First-principles data

Ni adatom on bare MgO(100)
functional: r2SCAN+rVV10
distance to the nearest O atom (at its lowest site): 1.78 Å
height above the clean surface's outermost atom (at its lowest site): 1.81 Å
Bader charge (at its lowest site): -0.19 e
magnitude of its Hirshfeld spin moment (at its lowest site): 0.01 μB

adsorbed Ni monomer on clean α-Al2O3(0001)
functional: r2SCAN+rVV10
remark: functionals disagree on its spin
distance to the nearest O atom (at its lowest site): 2.00 Å
height above the clean surface's outermost atom (at its lowest site): 1.43 Å
Bader charge (at its lowest site): 0.06 e
magnitude of its Hirshfeld spin moment (at its lowest site): 1.73 μB

Ni adatom on clean anatase-TiO2(101), single-adatom limit
functional: r2SCAN+rVV10
remark: the adatom is metastable, as it's lower once it enters or rearranges the surface; it lies within the top layers, so is no ordinary adatom
distance to the nearest O atom (at its lowest site): 1.90 Å
height above the clean surface's outermost atom (at its lowest site): -0.04 Å
Bader charge (at its lowest site): 0.82 e
magnitude of its Hirshfeld spin moment (at its lowest site): 0.89 μB